* La7Ir2Sn2 (space group Imm2, #44): r2SCAN meta-GGA μ_0M_s 0.074 T, spin polarisation P(EF) 34 %